DFT results

## FeLuO<sub>3</sub> orthoferrite(100) surface, slab thickness = 11.0 Å
HSE12s results
calculated energy gap: 3.43 eV
experiment: bulk FeLuO3 (orthorhombic perovskite, Pnma): optical gap 2.06 eV (powder, direct-transition Tauc fit, UV-vis absorbance)